Simulation summary

SrCaIn4O8 (F-43m) by r2SCAN+D3(BJ)-ATM (remark: without LO-TO splitting) => ω$_{max}$(Γ) 618 cm⁻¹
Al4 Ge2 La1 Ni1 (R-3m) by vdW-DF-C09 => DOS near E$_{F}$ (about ±0.2 eV) 0.233 states/eV per atom